{"formula": "clean Pt(111) surface versus an a-SiO2 surface with 4.1 OH groups per nm²", "case": "initial uptake of MoCl5 after the inhibitor (dimethylamino)trimethylsilane (100 Pa; a full layer wherever it stays), precursor pressure at the surface 10 Pa", "xc": "transition-state theory on r2SCAN+rVV10 (no better than guessing on published processes)", "remark": "this method missed its lab check on sticking probabilities; first steps on ideal surfaces, not a film's selectivity; one patch of a glass that a learned potential made; the slab has a lower form; this approach missed its lab check on selectivity; uptake on Pt(111) is rough", "log10 of the relative uptake rate on Pt(111) versus SiO2 at 250 °C": 16.2}